Simulation summary

polar o-HfO₂ with 6.25% of the cations replaced by Nd and 1.56% of the O sites left vacant as compensation, clamped to the polar phase's (111) plane at -2% biaxial strain, in its own lowest orientation, one quasi-random Hf30Nd2O63 cell | r2SCAN+rVV10 | Q_Bader(Nd), mean 2.21 e | Q_Bader(Hf), mean 2.72 e | Q_Bader(O), mean -1.36 e